Calculated properties

Task: estimate the r²SCAN result for hexagonal Fe10Ge3Si3 [P-62m].
Answer: mean atomic volume 12 Å³/atom

Q: What does r²SCAN give for tetragonal Nb5Se4 [I4/m]?
A: The heat of formation is -0.8 eV per atom.

Task: estimate the r²SCAN+U result for monoclinic FeCo2Zn2O5 [C2].
Answer: heat of formation -1.4 eV per atom

Q: What does r²SCAN give for tetragonal MnMoNbB2 [P4/mbm]?
A: The bulk modulus K is 247 GPa.

Task: estimate the r²SCAN result for monoclinic ScLaSiO5 [C2/c].
Answer: heat of formation -3.6 eV per atom

Task: estimate the r²SCAN result for cubic BaNa6I8 [Fm-3m].
Answer: bulk modulus K 14 GPa

Task: estimate the r²SCAN+rVV10 result for triclinic NbTaAg2Te5 [P-1].
Answer: mean atomic volume 26 Å³/atom

Task: estimate the r²SCAN+U+rVV10 result for orthorhombic NbSnCoO6 [Pnc2].
Answer: ρ_calc 6.10 g/cm³ and energy above the convex hull of competing phases 78 meV/atom

Q: What does r²SCAN+rVV10 give for LiZn2ScS4 [P3m1]?
A: The ρ_calc is 3.46 g/cm³, the energy above the convex hull of competing phases is 28 meV/atom and the cohesive energy of the solid is 4.17 eV per atom.

Q: What does r²SCAN give for monoclinic GdLa4O7 [Cm] (remark: the magnetic order is undecided)?
A: The net spin moment is 0.0 μB/atom.

Task: estimate the r²SCAN result for monoclinic PtCaOF2 [P2_1/c].
Answer: ρ_calc 7.24 g/cm³, energy above the convex hull of competing phases 93 meV/atom and cohesive energy of the solid 5.13 eV per atom

Task: estimate the r²SCAN result for orthorhombic Tl5Si2 [Cmmm].
Answer: mean atomic volume 27 Å³/atom

Task: estimate the HSE06 result for AgHg6InSi4O4F24 [C2].
Answer: calculated energy gap 1.1 eV

Q: What does r²SCAN+rVV10 give for InGa3Se6 [P31]?
A: The ρ_calc is 5.14 g/cm³, the energy above the convex hull of competing phases is 13 meV/atom and the cohesive energy of the solid is 3.48 eV per atom.

Q: What does r²SCAN+rVV10 give for AgMoPO4F2 [P-1]?
A: The max. atomic moment is 1.05 Bohr magnetons, the μ0M is 0.00 T, the magnitude of the spin polarization at the Fermi level is 0.00 % and the E(lowest non-FM order) − E(FM) is -12 meV per magnetic atom.

Q: What does r²SCAN+U give for monoclinic VAu5O4 [C2/c]?
A: The mean atomic volume is 16 Å³/atom.